Task: estimate the r²SCAN result for ZrTiPdCu [P4mm].
Answer: free-carrier plasma frequency 4.20 eV, root mean square (RMS) electron velocity on the Fermi surface 4.63 ×10⁵ m/s, resistivity–mean free path product (ρλ) 13.3 ×10⁻¹⁶ Ω m², minimum unscreened plasma frequency 4.15 eV, maximum Drude plasma frequency 4.29 eV and resistivity–mean free path product along the best axis 12.5 ×10⁻¹⁶ Ω m²